First-principles data

Crystal; Symmetry; Theory; Remark; Heat of formation [eV/atom]
NiAu2; Cmcm; MACE-MPA-0 (machine-learned potential); -; 0.1
Au2Al2C3; R3m; PET-OMat-S (machine-learned potential); -; 0.8
stannite Cu2MnSnS4; I-42m; LDA; doubtful: it includes the strain energy of another functional's geometry; -0.5
CuAgHgSiS4; I-4; SCAN; doubtful: it includes the strain energy of another functional's geometry; -0.5
AuBiTe; C2/c; optB88-vdW; doubtful: it includes the strain energy of another functional's geometry; -0.1
Sb3Te3O; P63/m; MS2; doubtful: it includes the strain energy of another functional's geometry; -0.3
Ba3Bi2C7; I4/mmm; mBEEF; doubtful: it includes the strain energy of another functional's geometry; 2.0
NaMoTl2F6; Fm-3m; r²SCAN; -; -2.5